DFT results

With r²SCAN, we obtain for La3Ag2Zn2Si4 (space group Immm) a mean Bader basin volume V$_{Bader}$ of La of 22.8 Å³, a mean Bader basin volume V$_{Bader}$ of Ag of 19.3 Å³, a mean Bader basin volume V$_{Bader}$ of Zn of 19.2 Å³ and a mean Bader basin volume V$_{Bader}$ of Si of 22.0 Å³.
Calculations on LiCdPaS$_4$ (space group Imma, #74) with r²SCAN yield a shortest Li–S distance of 2.49 Å, a shortest Pa–S distance of 2.61 Å and a shortest Cd–S distance of 2.67 Å.
With r²SCAN, we obtain for Au$_5$Zn (space group C2/m, #12) a plasma frequency of 7.89 eV, a Fermi velocity v$_F$ (rms) of 12.0 ×10⁵ m/s, a ρ·λ of 9.80 ×10⁻¹⁶ Ω m², a min. plasma freq. of 7.31 eV, a maximum plasma frequency of 8.32 eV and a ρλ along the most favorable axis of 9.01 ×10⁻¹⁶ Ω m².
With r²SCAN, we obtain for Fe$_3$Ni (space group P4/mmm, #123) a R(450 nm) of 58 %, a R(550 nm) of 61 %, a R(633 nm) of 57 % and a R(650 nm) of 58 %.
With HSE06, we obtain for La$_2$Ti$_3$O$_9$ (space group C2/m, #12) a calculated band gap of 3.6 eV.
With r2SCAN+rVV10, we obtain for Cs$_2$LiAlP$_2$ (space group Ibam, #72) a mean Bader basin volume V$_{Bader}$ of Cs of 36.0 Å³, a mean Bader basin volume V$_{Bader}$ of Li of 3.9 Å³, a mean Bader basin volume V$_{Bader}$ of Al of 6.5 Å³ and a mean Bader basin volume V$_{Bader}$ of P of 38.6 Å³.
With HSE06, we obtain for CsPbFe$_2$Br$_8$ (space group Cm, #8) a calculated band gap of 1.9 eV.
With r²SCAN, we obtain for CePaCo$_2$P$_2$ (space group P-3m1, #164) a density of states at the Fermi energy including spin-orbit interaction of 0.49 per eV per atom.
Calculations on Hf$_3$Co$_2$Rh (space group P4/mmm, #123) with r²SCAN yield a shear modulus G of 72.3 GPa, a modulus of elasticity of 189 GPa, a Poisson ratio (ν) of 0.31, a density ρ of 12.8 g/cm3, a bulk modulus (K) of 164 GPa and an A$_U$ of 0.06.
Calculations on Y7In3N2 (space group Cmmm) with r²SCAN yield an average interband contribution to Im(ε) in the 800–2500 nm range of 17.
With r2SCAN+rVV10 shifted to the HSE06 gap, we obtain for CsK$_2$BSe$_3$ (space group Pmmn, #59) a threshold energy for direct absorption of 1 per micrometer of 3.63 eV, a calculated energy difference ΔE (absorption onset minus band gap) of 0.62 eV, a threshold energy for direct absorption of 10 per micrometer of 4.15 eV, an α$_{dir}$(589 nm) of 0.00 per μm and an ideal solar cell efficiency for a 0.5 μm thick absorber with direct absorption only of 0.7 %.
With r²SCAN, we obtain for VCuSb (space group P4/nmm) (remark: With all its spins parallel, the crystal lies 77 meV per spin above this order in r2SCAN, which is far less than in the model. So its spins don't follow the model, and none of these values can be relied on) a mean atomic spin moment of vanadium including its induced spin density of 1.39 μB.